Calculated properties

MgO$_2$ [I4$_1$/amd, #141]
functional: PBE
V/N: 12.8 Å³ per atom

TaNbC2 [P-6], +1.6% biaxial strain in the (0001) plane
functional: PBEsol
remark: doubtful: the cells may differ in a second way, such as a distortion that only some of them made, so their differences needn't come from the stated change
V/N: 12.2 Å³ per atom